DFT results

When IrGaO₄ [I4₁md, #109] is calculated with MACE-MPA-0 (machine-learned potential), the polycrystalline shear modulus in the Voigt-Reuss-Hill approximation is 70.14 GPa, the modulus of elasticity (Hill average) is 187.2 GPa, the second-order elastic constant C11 is 341.5 GPa, the second-order elastic constant C12 is 68.04 GPa, the second-order elastic constant C13 is 136.9 GPa and the second-order elastic constant C33 is 338.8 GPa.

When Ti₂Co₂Al [P4/mbm, #127] is calculated with EAM (force field) (remark: doubtful: it relaxed to a cell whose proportions differ from the given one's by over 8%), the polycrystalline shear modulus in the Voigt-Reuss-Hill approximation is 24.45 GPa, the modulus of elasticity (Hill average) is 67.92 GPa, the second-order elastic constant C11 is 108.8 GPa, the second-order elastic constant C12 is 95.50 GPa, the second-order elastic constant C13 is 94.99 GPa and the second-order elastic constant C33 is 134.7 GPa.

When ScRhCu₂ [I4/mmm, #139] is calculated with PET-OMAD-S (machine-learned potential), the polycrystalline shear modulus in the Voigt-Reuss-Hill approximation is 56.38 GPa, the modulus of elasticity (Hill average) is 149.4 GPa, the second-order elastic constant C11 is 191.9 GPa, the second-order elastic constant C12 is 135.2 GPa, the second-order elastic constant C13 is 106.1 GPa and the second-order elastic constant C33 is 200.5 GPa.

We ran PET-OMAD-S (machine-learned potential) on CuPdAu₇ [P312, #149] and found that its polycrystalline shear modulus in the Voigt-Reuss-Hill approximation is 27.74 GPa, its modulus of elasticity (Hill average) is 78.82 GPa, its max. Γ phonon freq. (computed cell) is 173.8 cm-1, its mixing energy relative to Pd₂Au₇ and Cu₂Au₇ in the P3̄1m structure is -5.375 meV/atom, its Voigt-Reuss-Hill Poisson ratio ν_VRH is 0.421 and its aggregate compressional wave velocity VP is 3.383 km s⁻¹.

We ran MACE-MPA-0 (machine-learned potential) on IrRhCo₂Al₄ [P4/mmm, #123] and found that its polycrystalline shear modulus in the Voigt-Reuss-Hill approximation is 109.1 GPa, its modulus of elasticity (Hill average) is 278.3 GPa, its second-order elastic constant C11 is 321.1 GPa, its second-order elastic constant C12 is 148.8 GPa, its second-order elastic constant C13 is 152.4 GPa and its second-order elastic constant C33 is 313.4 GPa.

We ran PET-OMAD-S (machine-learned potential) on Ba₃Pd₂Ga₂ [Immm, #71] and found that its polycrystalline shear modulus in the Voigt-Reuss-Hill approximation is 8.89 GPa, its modulus of elasticity (Hill average) is 24.74 GPa, its Voigt-Reuss-Hill Poisson ratio ν_VRH is 0.391, its aggregate compressional wave velocity VP is 2.812 km s⁻¹, its polycrystalline transverse sound velocity is 1.189 km s⁻¹ and its ΘD (elastic) is 130.5 K.

We ran PET-OMAD-S (machine-learned potential) on TiTaNb [I4mm, #107] and found that its polycrystalline shear modulus in the Voigt-Reuss-Hill approximation is 15.23 GPa, its modulus of elasticity (Hill average) is 44.02 GPa, its second-order elastic constant C11 is 162.9 GPa, its second-order elastic constant C12 is 112.0 GPa, its second-order elastic constant C13 is 124.6 GPa and its second-order elastic constant C33 is 161.9 GPa.

We ran PET-OMat-S (machine-learned potential) on SrCa₅Zn₆ [Cmmm, #65] and found that its polycrystalline shear modulus in the Voigt-Reuss-Hill approximation is 20.07 GPa, its modulus of elasticity (Hill average) is 49.05 GPa, its Voigt-Reuss-Hill Poisson ratio ν_VRH is 0.222, its aggregate compressional wave velocity VP is 3.930 km s⁻¹, its polycrystalline transverse sound velocity is 2.349 km s⁻¹ and its ΘD (elastic) is 261.6 K.

When Y4SbBi3 [P2/c] is calculated with PBEsol, the polycrystalline shear modulus in the Voigt-Reuss-Hill approximation is 33.83 GPa, the modulus of elasticity (Hill average) is 85.61 GPa and the Voigt-Reuss-Hill Poisson ratio ν_VRH is 0.265.

When RbLiSnBr5Cl [P1] is calculated with SevenNet-l3i5+D3(BJ) (machine-learned potential), the polycrystalline shear modulus in the Voigt-Reuss-Hill approximation is 4.99 GPa, the modulus of elasticity (Hill average) is 13.15 GPa, the max. Γ phonon freq. (computed cell) is 286.0 cm-1, the mixing energy relative to RbLiSnCl₆ and RbLiSnBr₆ in the P312 structure is -1.232 meV/atom, the Voigt-Reuss-Hill Poisson ratio ν_VRH is 0.317 and the aggregate compressional wave velocity VP is 2.270 km s⁻¹.

When ordered Cd₀.₂Zn₀.₈Te [I4̄, #82] is calculated with bond-order (force field), the polycrystalline shear modulus in the Voigt-Reuss-Hill approximation is 20.76 GPa, the modulus of elasticity (Hill average) is 54.90 GPa, the second-order elastic constant C11 is 75.54 GPa, the second-order elastic constant C12 is 37.53 GPa, the second-order elastic constant C13 is 41.41 GPa and the second-order elastic constant C33 is 71.43 GPa.

When PdAuAgCu [P4mm, #99] is calculated with EAM (force field) (remark: doubtful: it relaxed to a cell whose proportions differ from the given one's by over 8%), the polycrystalline shear modulus in the Voigt-Reuss-Hill approximation is 38.51 GPa, the modulus of elasticity (Hill average) is 105.9 GPa, the second-order elastic constant C11 is 210.1 GPa, the second-order elastic constant C12 is 94.13 GPa, the second-order elastic constant C13 is 126.3 GPa and the second-order elastic constant C33 is 156.3 GPa.

We ran HSE06 on chalcopyrite silver aluminum sulfide [I4̄2d, #122] and found that its polycrystalline shear modulus in the Voigt-Reuss-Hill approximation is 22.64 GPa, its modulus of elasticity (Hill average) is 61.07 GPa, its second-order elastic constant C11 is 89.65 GPa, its second-order elastic constant C12 is 56.48 GPa, its second-order elastic constant C13 is 57.76 GPa and its second-order elastic constant C33 is 81.33 GPa.

We ran PET-OMat-S (machine-learned potential) on HfRhSi [Pnma, #62] and found that its polycrystalline shear modulus in the Voigt-Reuss-Hill approximation is 85.61 GPa, its modulus of elasticity (Hill average) is 222.2 GPa, its Voigt-Reuss-Hill Poisson ratio ν_VRH is 0.298, its aggregate compressional wave velocity VP is 5.248 km s⁻¹, its polycrystalline transverse sound velocity is 2.816 km s⁻¹ and its ΘD (elastic) is 372.6 K.

When Nb₄V₂Mo₃ [P3̄m1, #164] is calculated with PET-OMat-S (machine-learned potential), the polycrystalline shear modulus in the Voigt-Reuss-Hill approximation is 32.44 GPa, the modulus of elasticity (Hill average) is 92.15 GPa, the second-order elastic constant C11 is 230.7 GPa, the second-order elastic constant C12 is 166.3 GPa, the second-order elastic constant C13 is 176.5 GPa and the second-order elastic constant C33 is 234.8 GPa.

When W4Te3S5 [Cm] is calculated with r2SCAN+rVV10, the polycrystalline shear modulus in the Voigt-Reuss-Hill approximation is 35.08 GPa, the modulus of elasticity (Hill average) is 84.93 GPa, the mixing energy relative to WS₂ and WTe₂ in the P63/mmc structure is 28.61 meV/atom and the Voigt-Reuss-Hill Poisson ratio ν_VRH is 0.211.